First-principles data

ordered Bi2Te1.5Se1.5 (space group R3m, No. 160) (start: r²SCAN) was studied in G₀W₀@r²SCAN, where its least direct gap by G0W0 from r2SCAN equals 0.67 eV and its excess of the least direct gap over the band gap by G0W0 from r2SCAN equals 0.00 eV.
Within r²SCAN, CsCl-type TiOs is found to have a density of 13.52 g/cm³, an energy above competing phases of -276 meV/atom, a cohesive energy of 7.21 eV/atom and a states at Fermi level of 0.16 per eV per atom.
Within G0W0 with the Bethe-Salpeter equation (from r²SCAN), ZrSiO4 (space group I41/amd) (remark: estimated for the indirect exciton, with the direct one at 6.53 eV) is found to have a calculated optical gap by G0W0 and the Bethe-Salpeter equation of 6.24 eV. Experiment gives it a band gap of 6.5 eV (body-centred tetragonal, approximate).
Co2FeS6 (space group Pnnm) was studied in GGA-PBE, where its volume equals 14 Å³ per atom.
Within r²SCAN, La2CuO4 (space group Cmce, No. 64) is found to have a calculated band gap of 0.9 eV.
Ba2CaWO6 (space group I4/m, No. 87) was studied in derived from G0W0 with the Bethe-Salpeter equation (from r²SCAN), where its calculated mismatch between the optical gap and 5.2 eV equals 1.41 eV.
Within r²SCAN, SrLaV2O6 (space group Fm-3m, No. 225) is found to have a volume of 12 Å³ per atom.
TlCuS (space group P4/nmm, No. 129) was studied in HSE, where its calculated least direct gap equals 1.54 eV and its calculated band gap with spin-orbit coupling equals 0.54 eV.